{"compound": "In1 Mn4 Ni1 Se8", "space_group": "F-43m, No. 216", "method": "PBEsol+SOC", "net magnetic moment [μB/atom]": 0.98}
{"compound": "Mn1 P1 Se4", "space_group": "C2/m, No. 12", "method": "r²SCAN+rVV10", "net magnetic moment [μB/atom]": 0.40}
{"compound": "Cl10 K1 Li1 Sn4", "space_group": "I422, No. 97", "system": "at 1.5 GPa", "method": "HSE06@PBE", "theoretical smallest direct gap [eV]": 3.677}
{"compound": "K2ScInO4", "space_group": "P-6m2", "system": "+2% biaxial strain in the (0001) plane", "method": "r2SCAN", "theoretical band gap [eV]": 2.84}
{"compound": "B8 AlAs", "method": "PBEsol", "elastic Debye temperature [K]": 360.9, "measured": "AlAs (cubic, F-43m): Debye temperature 417 K (300 K)"}
{"compound": "Ag5 F8 In1", "space_group": "C2/m, No. 12", "method": "HSE06", "lattice constant a [Å]": 10.33, "lattice constant b [Å]": 7.518, "lattice constant c [Å]": 7.247, "density [g/cm³]": 5.680, "mean distance to the nearest neighbour [Å]": 2.223, "β of the conventional cell [°]": 123.1}
{"compound": "Pb4Sn2S3Te3", "space_group": "P3m1", "method": "evGW@r²SCAN", "theoretical band gap [eV]": 0.46}
{"compound": "cubic perovskite BaZrO3", "method": "TM", "mean electron effective mass [m_e]": 0.51}
{"compound": "Ga1 Hf1 Nb1 Ti1", "space_group": "P4mm, No. 99", "method": "PET-MAD-S 1.6 (machine-learned potential)", "lowest optical phonon at the zone centre (negative if imaginary) [cm⁻¹]": 114.7}
{"compound": "Ga7 In1 S3 Se5", "space_group": "P3m1, No. 156", "system": "at 4.5 GPa", "method": "PBE0", "theoretical band gap [eV]": 2.20}
{"compound": "C6H3I3", "space_group": "P212121", "system": "at 3 GPa", "method": "DSH", "theoretical band gap [eV]": 4.40}
{"compound": "Pb4 S4 Se1 Zn1", "space_group": "R3m, No. 160", "method": "r2SCAN", "theoretical band gap [eV]": 0.76}
{"compound": "Mo1 Si2 W3", "space_group": "Fmm2, No. 42", "method": "PBEsol", "volume [Å³/atom]": 14.3}
{"compound": "Cr3 Cu1", "space_group": "Cmmm, No. 65", "method": "r2SCAN", "transverse speed of sound in a polycrystal [km/s]": 3.433, "elastic Debye temperature [K]": 509.3}
{"compound": "Mo2 Se8 Zr1", "space_group": "P-3m1, No. 164", "method": "optB88-vdW", "formation energy [eV/atom]": -0.35}
{"compound": "SrFe2O6", "space_group": "P63/mcm", "method": "PBEsol", "remark": "not the ground state; without LO-TO splitting", "highest zone-center phonon frequency [cm-1]": 678}
{"compound": "Co2 Ni1", "space_group": "P-3m1, No. 164", "method": "EAM (force field)", "lowest optical phonon at the zone centre (negative if imaginary) [cm⁻¹]": 113.7}
{"compound": "RbKSrCr2O8", "space_group": "R3m", "system": "+1.5% biaxial strain in the (0001) plane", "method": "HSE06", "theoretical smallest direct gap [eV]": 4.631, "energy relative to the unstrained cell [meV/atom]": 1.541, "mean in-plane stress, positive in tension [GPa]": 1.019}
{"compound": "Cs4Sr2Cl4IBr3", "space_group": "Amm2", "method": "r2SCAN", "remark": "doubtful", "reflectance at 589 nm [%]": 6.548, "refractive index at 589 nm": 1.688, "extinction coefficient at 589 nm": 0.000, "extinction coefficient at 193 nm": 0.595}
{"compound": "Ni1 Ru5 Si6", "space_group": "C2/m, No. 12", "system": "+1% uniaxial strain along [010]", "method": "PBEsol", "volume [Å³/atom]": 12.2}
{"compound": "Co1 Ga1 Ru1 V1", "space_group": "F-43m, No. 216", "method": "RPA@PBEsol", "remark": "doubtful: it includes the strain energy of another functional's geometry", "formation energy [eV/atom]": -0.36}
{"compound": "Mn1 Ni4 P3 Y2", "space_group": "P-4m2, No. 115", "method": "LDA", "net magnetic moment [μB/atom]": 0.32}
{"compound": "Ag1 Au1 Sc1", "space_group": "I4mm, No. 107", "method": "HSE06", "theoretical band gap [eV]": 0.00}
{"compound": "HfNi8", "space_group": "I4/mmm", "method": "r2SCAN", "theoretical band gap [eV]": 0.00}
{"compound": "Hf2TiPd2Ni2Sb4", "space_group": "Pm", "method": "r2SCAN", "formation energy [eV/atom]": -0.58}
{"compound": "Cr1 N6 Nb1 W4", "space_group": "P-6m2, No. 187", "system": "spins ferromagnetic", "method": "HSE06", "remark": "doubtful", "volume [Å³/atom]": 10.3}
{"compound": "Al5 Ga1 In1 N7", "space_group": "R3m, No. 160", "method": "LDA", "remark": "doubtful: it includes the strain energy of another functional's geometry", "formation energy [eV/atom]": -1.34}
{"compound": "Mo2 S2 Se1 Te1", "system": "sheet, +0.8% biaxial strain in its plane", "method": "HSE06", "remark": "doubtful", "ionization energy [eV]": 6.11}
{"compound": "Bi2 O6 Te1", "space_group": "Cmce, No. 64", "system": "at 9 GPa", "method": "r²SCAN+rVV10", "reflectance at 589 nm [%]": 17.05, "refractive index at 589 nm": 2.407, "extinction coefficient at 589 nm": 0.000, "refractive index at 193 nm": 2.535, "extinction coefficient at 193 nm": 1.455}
{"compound": "Co1 Cu1 Ge2 La2", "space_group": "P-6m2, No. 187", "method": "PBEsol", "density of states within about 0.2 eV of the Fermi level [states/eV per atom]": 0.919}
{"compound": "antiperovskite Ba3SnO", "system": "-1.5% biaxial strain in the (001) plane", "method": "r²SCAN+SOC", "energy relative to the unstrained cell [meV/atom]": 4.066, "mean in-plane stress, positive in tension [GPa]": -1.365}
{"compound": "NaCdF3", "space_group": "Pm-3m", "method": "GW (G0W0 from r²SCAN)", "theoretical smallest direct gap [eV]": 7.959, "median energy of the optical transitions [eV]": 15.69}